Calculated properties

When HfSnTe4 (I-4) is calculated with PET-OMAD-S (machine-learned potential), the lowest Γ-point phonon frequency excluding acoustic modes (imaginary reported as negative) is 36.32 cm^-1.
When MgPd3Ag2 (P-3m1) is calculated with DFT-r2SCAN, the lowest Γ-point phonon frequency excluding acoustic modes (imaginary reported as negative) is 86.55 cm^-1.
When CaAgMgSi2 (I-4m2) is calculated with DFT-r2SCAN, the lowest Γ-point phonon frequency excluding acoustic modes (imaginary reported as negative) is 113.8 cm^-1.
When Cu2Nb3 (No. 139) is calculated with SevenNet-l3i5 (machine-learned potential), the lowest Γ-point phonon frequency excluding acoustic modes (imaginary reported as negative) is 90.53 cm^-1.
When HgZn2Se2Te (No. 8) is calculated with Stillinger-Weber (force field), the lowest Γ-point phonon frequency excluding acoustic modes (imaginary reported as negative) is 45.71 cm^-1.
When PbGe2Si7 (No. 160) is calculated with PET-OMat-S (machine-learned potential), the lowest Γ-point phonon frequency excluding acoustic modes (imaginary reported as negative) is 38.45 cm^-1.
We ran DFT-r2SCAN on Ag2B2SeTe3 (No. 5) (-1.5% (001) biaxial strain) and found that its lowest Γ-point phonon frequency excluding acoustic modes (imaginary reported as negative) is 32.45 cm^-1.
When PtRuSc2 (No. 123) (+3% biaxial strain in (100), no Poisson relaxation) is calculated with PET-OMAD-S (machine-learned potential), the lowest Γ-point phonon frequency excluding acoustic modes (imaginary reported as negative) is 107.0 cm^-1.